DFT results

At the PBE0-D3(BJ) on r²SCAN+rVV10 geometries level, one HF molecule in a-SiOₓ (x = 1.5, Si44O66 model) (at one cell's bottleneck, in a ring of 7 Si and 5 O atoms, centred 2.16 Å from the nearest atom of the undisturbed glass, closest contact H to O 1.61 Å) (remark: not checked against measurements; the glass is a bond-switching model) shows a barrier to permeation (highest point of the easiest path through the glass, relative to the free gas) of 0.15 eV and a barrier to diffusion (highest point of the easiest path through the glass, relative to the lowest site) of 0.64 eV.
At the PBE0-D3(BJ) on r²SCAN+rVV10 geometries level, one Ne atom in non-crystalline GeSe2 (at one cell's bottleneck, in a ring of 10 Ge and 10 Se atoms, centred 2.5 Å from the nearest atom of the undisturbed glass, closest contact Ne to Se 2.78 Å) (remark: not checked against measurements; a learned potential made the glass) shows a barrier to permeation (highest point of the easiest path through the glass, relative to the free gas) of 0.27 eV and a barrier to diffusion (highest point of the easiest path through the glass, relative to the lowest site) of 0.34 eV.
According to r²SCAN on r²SCAN+rVV10 geometries, one triplet O2 molecule in amorphous La2Si2O7 (at one cell's bottleneck, centred 1.36 Å from the nearest atom of the undisturbed glass, closest contact O to O 2.51 Å) (remark: not checked against measurements; a learned potential made the glass; bonds of the glass change; the search can miss sites where the gas takes an electron or reacts; a lower path may be missing) has a barrier to permeation (highest point of the easiest path through the glass, relative to the free gas) of 2.59 eV and a barrier to diffusion (highest point of the easiest path through the glass, relative to the lowest site) of 2.42 eV.
According to r²SCAN+rVV10, one N2 molecule in non-crystalline MgAl2O4 (at one cell's bottleneck, in a ring of 3 Al, 2 Mg and 5 O atoms, centred 1.63 Å from the nearest atom of the undisturbed glass, closest contact N to O 2.28 Å) (remark: not checked against measurements; a learned potential made the glass; bonds of the glass change; a lower path may be missing) has a barrier to permeation (highest point of the easiest path through the glass, relative to the free gas) of 4.78 eV and a zero-point correction to the barrier to permeation of 0.07 eV.
At the rev-vdW-DF2 on r²SCAN+rVV10 geometries level, one He atom in amorphous Hf2Si2O5N2 (at one cell's bottleneck, in a ring of 1 Hf, 5 Si, 4 N and 2 O atoms, centred 1.98 Å from the nearest atom of the undisturbed glass, closest contact He to O 2.17 Å) (remark: not checked against measurements; a learned potential made the glass) shows a barrier to permeation (highest point of the easiest path through the glass, relative to the free gas) of 0.63 eV and a barrier to diffusion (highest point of the easiest path through the glass, relative to the lowest site) of 0.59 eV.
At the PBE0-D3(BJ) on r²SCAN+rVV10 geometries level, one Ne atom in non-crystalline LaAlO3 (at one cell's bottleneck, in a ring of 2 Al, 2 La and 4 O atoms, centred 1.82 Å from the nearest atom of the undisturbed glass, closest contact Ne to O 2.22 Å) (remark: not checked against measurements; a learned potential made the glass) shows a barrier to permeation (highest point of the easiest path through the glass, relative to the free gas) of 1.81 eV and a barrier to diffusion (highest point of the easiest path through the glass, relative to the lowest site) of 1.57 eV.
At the r²SCAN+rVV10 level, one H2 molecule in amorphous Y2Si2O7 (remark: not checked against measurements; a learned potential made the glass; in some cells a lower path may be missing) shows a barrier to permeation (highest point of the easiest path through the glass, relative to the free gas, median over 5 cells) of 1.42 eV, a barrier to permeation with zero-point energy (highest point of the easiest path through the glass, relative to the free gas, median over 5 cells) of 1.58 eV, a barrier to diffusion (highest point of the easiest path through the glass, relative to the lowest site, median over 5 cells) of 1.52 eV and a barrier to diffusion with zero-point energy (highest point of the easiest path through the glass, relative to the lowest site, median over 5 cells) of 1.60 eV.
According to r²SCAN+rVV10, one H2O molecule in non-crystalline Na2Si2O5 (at one cell's bottleneck, in a ring of 1 Na, 6 Si and 7 O atoms, centred 1.18 Å from the nearest atom of the undisturbed glass, closest contact H to O 1.43 Å) (remark: not checked against measurements; a learned potential made the glass; bonds of the glass change; for the intact gas, which may also react with the glass; one of the path's saddles is unconfirmed, so the barrier may be too low; a lower path may be missing) has a barrier to permeation (highest point of the easiest path through the glass, relative to the free gas) of 0.14 eV, a barrier to diffusion (highest point of the easiest path through the glass, relative to the lowest site) of 1.52 eV and a zero-point correction to the barrier to permeation of 0.09 eV.
At the r²SCAN on r²SCAN+rVV10 geometries level, one N2 molecule in non-crystalline TiSi2O6 (at one cell's bottleneck, in a ring of 3 Ti, 3 Si and 6 O atoms, centred 2.08 Å from the nearest atom of the undisturbed glass, closest contact N to O 2.59 Å) (remark: not checked against measurements; a learned potential made the glass) shows a barrier to permeation (highest point of the easiest path through the glass, relative to the free gas) of 1.42 eV and a barrier to diffusion (highest point of the easiest path through the glass, relative to the lowest site) of 1.49 eV.
At the rev-vdW-DF2 on r²SCAN+rVV10 geometries level, one triplet O2 molecule in non-crystalline Sc2O3 (at one cell's bottleneck, in a ring of 4 Sc and 4 O atoms, centred 1.1 Å from the nearest atom of the undisturbed glass, closest contact O to Sc 2.21 Å) (remark: not checked against measurements; a learned potential made the glass; bonds of the glass change; the search can miss sites where the gas takes an electron or reacts; for the intact gas, which may also react with the glass; the gas is partly an ion, which semilocal DFT favours; some of the gas's spin passes to the glass; one of the path's saddles is unconfirmed, so the barrier may be too low; a lower path may be missing) shows a barrier to permeation (highest point of the easiest path through the glass, relative to the free gas) of 3.01 eV and a barrier to diffusion (highest point of the easiest path through the glass, relative to the lowest site) of 2.36 eV.
According to r²SCAN+rVV10, one H2 molecule in non-crystalline In2O3 (at one cell's bottleneck, in a ring of 4 In and 4 O atoms, centred 1.74 Å from the nearest atom of the undisturbed glass, closest contact H to O 1.67 Å) (remark: not checked against measurements; a learned potential made the glass; bonds of the glass change; for the intact gas, which may also react with the glass) has a barrier to permeation (highest point of the easiest path through the glass, relative to the free gas) of 2.04 eV, a barrier to diffusion (highest point of the easiest path through the glass, relative to the lowest site) of 2.13 eV and a zero-point correction to the barrier to permeation of 0.16 eV.
At the PBE0-D3(BJ) on r²SCAN+rVV10 geometries level, one NH3 molecule in amorphous Si4O5N2 (at one cell's bottleneck, in a ring of 7 Si, 3 N and 4 O atoms, centred 1.95 Å from the nearest atom of the undisturbed glass, closest contact H to O 2.32 Å) (remark: not checked against measurements; a learned potential made the glass) shows a barrier to permeation (highest point of the easiest path through the glass, relative to the free gas) of 0.61 eV and a barrier to diffusion (highest point of the easiest path through the glass, relative to the lowest site) of 2.61 eV.